Calculated properties

Crystal & Symmetry & Theory & Remark & Hole mass (harmonic mean over directions) [m_e] \\
\hline
rhombohedral BiAlSe₃ & R3c & PBE & - & 0.465 \\
monoclinic GeSiO₄ & C2 & PBE & doubtful & 3.605 \\